NiSi2Sr (R-3m) / TM (remark: doubtful: it includes the strain energy of another functional's geometry) / ΔHf: -0.60 eV atom⁻¹